Simulation summary

r2SCAN meta-GGA predicts that Mo2LaLiO8 (#5) has a volume of 14 Å³ per atom.
HSE06 hybrid DFT gives CoSeCl (#164) a calculated least direct gap of 2.60 eV.
r2SCAN meta-GGA gives HgB2S4 (#82) a magnetic moment of 0.0 μB per atom.
PBEsol+U+V predicts that RaBaFe4O8 (P312) (element: Fe) has a mean U by linear response of 6.35 eV, a mean V to the ligands by linear response of 1.55 eV and a d share of the valence-band top by PBEsol+U+V of 13 %.